When ReAg8 in I4/mmm, #139 is calculated with DFT (r2SCAN) (remark: without LO-TO splitting), the maximum zone-center phonon frequency (no LO-TO splitting) is 151 1/cm. When NaBC in P63/mmc (-3% biaxial strain in the (0001) plane) is calculated with r2SCAN+D3(BJ)-ATM (remark: without LO-TO splitting), the maximum zone-center phonon frequency (no LO-TO splitting) is 1222 1/cm. We ran DFT (PBEsol) on LuScB2O6 in R-3, #148 (on the lattice of LuAlB2O6) (remark: without LO-TO splitting) and found that its maximum zone-center phonon frequency (no LO-TO splitting) is 1333 1/cm. When Sn2HfSiO8 in Cmm2 is calculated with DFT (r2SCAN) (remark: without LO-TO splitting), the maximum zone-center phonon frequency (no LO-TO splitting) is 824 1/cm. When CdAc2O4 in I4/mmm, #139 (on the lattice of MgAc2O4) is calculated with DFT (r2SCAN) (remark: without LO-TO splitting), the maximum zone-center phonon frequency (no LO-TO splitting) is 905 1/cm. We ran DFT (PBEsol) on Ba2NF in R-3m, #166 (+1.6% biaxial strain in the (0001) plane) (remark: without LO-TO splitting) and found that its maximum zone-center phonon frequency (no LO-TO splitting) is 371 1/cm. We ran DFT (r2SCAN) on ordered NaHgTe0.5Se0.5 in C2/m, #12 (remark: without LO-TO splitting) and found that its maximum zone-center phonon frequency (no LO-TO splitting) is 222 1/cm. We ran DFT (PBEsol) on ordered Cd0.75Zn0.25S in P-43m, #215 (at 1.5 GPa) (remark: without LO-TO splitting) and found that its maximum zone-center phonon frequency (no LO-TO splitting) is 308 1/cm. When MgCd3O4 in P-43m (+1.5% uniaxial strain along [110]) is calculated with hybrid DFT (HSE06) (remark: without LO-TO splitting), the maximum zone-center phonon frequency (no LO-TO splitting) is 504 1/cm. We ran hybrid DFT (HSE06) on ordered W0.5Mo0.5Si in Imm2, #44 (remark: without LO-TO splitting) and found that its maximum zone-center phonon frequency (no LO-TO splitting) is 440 1/cm. We ran PET-MAD-S 1.6 (machine-learned potential) on Ga6P2AsSb3 in P3m1, #156 (+3.6% uniaxial strain along [0001], other dimensions held) (remark: without LO-TO splitting) and found that its maximum zone-center phonon frequency (no LO-TO splitting) is 334 1/cm. We ran DFT (r2SCAN) on ordered CuIn0.5Ga0.5 in P4/mmm, #123 (remark: without LO-TO splitting) and found that its maximum zone-center phonon frequency (no LO-TO splitting) is 169 1/cm. When LaIrPoO6 in P312 is calculated with DFT (r2SCAN) (remark: without LO-TO splitting), the maximum zone-center phonon frequency (no LO-TO splitting) is 661 1/cm. We ran PET-OMat-S (machine-learned potential) on SrCuAg in P-6m2, #187 (remark: without LO-TO splitting) and found that its maximum zone-center phonon frequency (no LO-TO splitting) is 156 1/cm. We ran hybrid DFT (HSE06) on Sr2CaRuSe6 in I4/m, #87 (remark: without LO-TO splitting) and found that its maximum zone-center phonon frequency (no LO-TO splitting) is 270 1/cm. When Ir5Tl in Cmmm, #65 (on the lattice of Pt5Tl) is calculated with PET-OMat-S (machine-learned potential) (remark: without LO-TO splitting), the maximum zone-center phonon frequency (no LO-TO splitting) is 161 1/cm. When HfIr3 in Pm-3m (+2.25% shear strain between [001] and [110]) is calculated with HISS (remark: without LO-TO splitting), the maximum zone-center phonon frequency (no LO-TO splitting) is 193 1/cm. When TaGaSeCl4 in C2, #5 is calculated with r2SCAN+rVV10 (remark: without LO-TO splitting), the maximum zone-center phonon frequency (no LO-TO splitting) is 363 1/cm. We ran MACE-MPA-0 (machine-learned potential) on YScGa2N4 in P4mm (remark: without LO-TO splitting) and found that its maximum zone-center phonon frequency (no LO-TO splitting) is 685 1/cm. We ran DFT (PBEsol) on CaRhO6Cl in P312, #149 (remark: without LO-TO splitting) and found that its maximum zone-center phonon frequency (no LO-TO splitting) is 717 1/cm. We ran DFT (PBEsol) on ordered NaCd0.5Zn1.5Al0.5Ga0.5S4 in P1, #1 (remark: without LO-TO splitting) and found that its maximum zone-center phonon frequency (no LO-TO splitting) is 444 1/cm. We ran DFT (r2SCAN) on Pb2NH in P-3m1, #164 (remark: without LO-TO splitting) and found that its maximum zone-center phonon frequency (no LO-TO splitting) is 523 1/cm. We ran EAM (force field) on WTa2Mo3 in Cmm2 (remark: without LO-TO splitting) and found that its maximum zone-center phonon frequency (no LO-TO splitting) is 271 1/cm. When L12 CrPd3 in Pm-3m, #221 (+6.75% shear strain between [110] and [001]) is calculated with hybrid DFT (HSE06) (remark: not the ground state; without LO-TO splitting), the maximum zone-center phonon frequency (no LO-TO splitting) is 237 1/cm. We ran DFT (LDA) on MgSc2Sn in P4/mmm, #123 (remark: without LO-TO splitting) and found that its maximum zone-center phonon frequency (no LO-TO splitting) is 282 1/cm. We ran DFT (PBEsol) on AuGaSiSe4 in I-4, #82 (remark: without LO-TO splitting) and found that its maximum zone-center phonon frequency (no LO-TO splitting) is 405 1/cm. When ordered GaP0.5Sb0.5 in R3m, #160 (+2.4% biaxial strain in the (0001) plane) is calculated with DFT (r2SCAN) (remark: without LO-TO splitting), the maximum zone-center phonon frequency (no LO-TO splitting) is 350 1/cm. We ran MACE-MPA-0 (machine-learned potential) on NiAuIn in Imma, #74 (+2% uniaxial strain along [010]) (remark: without LO-TO splitting) and found that its maximum zone-center phonon frequency (no LO-TO splitting) is 210 1/cm. When Ag2TiSeTe2 in Cmc21, #36 (on the lattice of Ag2SnSeTe2) is calculated with PET-OMat-S (machine-learned potential) (remark: without LO-TO splitting), the maximum zone-center phonon frequency (no LO-TO splitting) is 275 1/cm. When Cu2GeTe3 in Imm2, #44 (-0.75% uniaxial strain along [001]) is calculated with PET-OMat-S (machine-learned potential) (remark: without LO-TO splitting), the maximum zone-center phonon frequency (no LO-TO splitting) is 208 1/cm. When ordered Cs0.25K0.75Cl in Cmmm, #65 (+4.5% biaxial strain in the (010) plane) is calculated with DFT (r2SCAN) (remark: without LO-TO splitting), the maximum zone-center phonon frequency (no LO-TO splitting) is 169 1/cm. We ran DFT (LDA) on Sc3InO in Pm-3m, #221 (remark: without LO-TO splitting) and found that its maximum zone-center phonon frequency (no LO-TO splitting) is 492 1/cm.